Simulation summary

an anatase cell of 8 TiO₂ units with 1 N and 1 F occupying O positions (lowest arrangement found, stress-free, space group Cmm2, the ideal anatase cell's axes a ≤ b) was studied in PBEsol on r²SCAN+rVV10 geometries (remark: not checked against measurements), where its average BEC of Ti along a equals 6.41 e, its average Z*bb(Ti) equals 6.22 e, its average dynamical effective charge of titanium in the c direction equals 5.61 e, its average BEC of O along a equals -3.54 e, its average Z*bb(O) equals -2.88 e and its average dynamical effective charge of oxygen in the c direction equals -2.84 e.
Within r2SCAN, an O atom (neighbours Ga at 1.83 Å (which has 4 O), Zn at 2.00 Å (3 O), In at 2.09 Å (4 O); 2.55 Å from the defect) at interstitial H (charge 0; as H on metal; nearest metals In at 1.8 Å, Ga at 3.0 Å, Ga at 3.6 Å, Zn at 3.6 Å and Zn at 4.3 Å) in a-InGaZnO₄ (low density, 4.75 g/cc) (remark: a learned potential made the glass; the structure isn't a minimum in HSE06; this form is never the stable one in HSE06) is found to have a site-projected s spin magnetisation (PAW sphere) of 0.004 electrons and a l = 1 projected spin population in the atom's PAW augmentation sphere of 0.179 electrons.
the cyclo-C(CH₂)CHCHCHCH adsorption structure on Rh(211) was studied in r²SCAN+rVV10//rev-vdW-DF2 (remark: the same calculation in rev-vdW-DF2 missed its lab check; the slab's lower magnetic state isn't used), where its surface binding energy of the adsorbate, Eb (negative if bound) equals -4.19 eV and its energy of formation from CH₄(g) and H₂(g) equals 4.64 eV.
the reaction Al(Me-amd)(CH3)2* → Al(Me-amd)(CH3)* + CH3* on Ru(0001) (Me-amd: N,N'-dimethylacetamidinate) was studied in harmonic transition-state theory on RPBE//rev-vdW-DF2 (remark: a bond is so stretched that an adsorbate may be little more than its pieces), where its log10 of the rate constant of the forward reaction in s⁻¹ at 200 °C equals 12.1, its log10 of the rate constant of the forward reaction in s⁻¹ at 300 °C equals 12.2 and its log10 of the rate constant of the forward reaction in s⁻¹ at 400 °C equals 12.3.
Within RPBE//rev-vdW-DF2, Mo(PF₃)₄(ads) → Mo(PF₃)₃(ads) + PF₃(ads) on Mo₃Si(110) with Si termination is found to have a transition-state energy relative to the adsorbed reactant of 0.76 eV.
the gas-phase dissociative ionization e⁻ + MgMe → Mg + CH3⁺ + 2 e⁻ was studied in B2GP-PLYP-D3(BJ)//ωB97X-D3(BJ) (remark: not checked against measurements), where its thermochemical threshold at 0 K equals 10.81 eV.
Within B2GP-PLYP-D3(BJ)//ωB97X-D3(BJ), the gas-phase dissociative electron attachment e⁻ + CoCp(CNMe) → Co(CNMe)⁻ + Cp (CNMe: methyl isocyanide) (remark: not checked against measurements; the double hybrid and the other functionals disagree; a ground state's spin is unsure) is found to have a thermochemical threshold at 0 K of 4.36 eV.
gaseous InH2(NEtMe)⁺ (doublet, cation of: (ethylmethylamido)dihydridoindium) was studied in ωB97X-D3(BJ), where its zero-point vibrational energy (ZPVE) equals 3.304 eV.
the gas-phase ion-pair formation e⁻ + AsH2(vinyl) → AsH(vinyl)⁺ + H⁻ + e⁻ was studied in r²SCAN-D4//ωB97X-D3(BJ) (remark: not checked against measurements), where its thermochemical threshold at 0 K equals 10.43 eV.
Within PBE0-D3(BJ)//ωB97X-D3(BJ), the gas-phase dissociative electron attachment e⁻ + ZnMe(nPr) → ZnMe⁻ + nPr (remark: not checked against measurements) is found to have a thermochemical threshold at 0 K of 2.02 eV.
polar orthorhombic (Pca21) Hf0.5Zr0.5O2 with Ga on 3.12% of the cation sites and Ta on 3.12% of the cation sites (stress-free, one quasi-random Hf15Zr15GaTaO64 cell, uniform polarization reversal with oxygen crossing the cation planes, through Pbcm) was studied in PBEsol (remark: the same calculation in r2SCAN+rVV10 missed its lab check; real films switch at far lower fields), where its ideal coercive field from the steepest point of the switching energy profile, forward equals 14.9 MV/cm and its intrinsic coercive field from the maximum slope of the switching path, backward equals 14.7 MV/cm.
[Al(H₂O)₆]³⁺(aq) + C₄H₄O₆²⁻(aq) ⇌ [Al(C₄H₄O₆)(H₂O)₄]⁺(aq) + 2 H₂O (ligand, in any protonation state: L-tartrate) was studied in PBE0-D3(BJ)/SMD//B3LYP-D4 with 12 explicit outer waters (remark: the same calculation in ωB97M-V/SMD missed its lab check; the method's mean absolute error on like measurements is 2.2 log units), where its common logarithm of the equilibrium binding constant at 25 °C equals 8.5.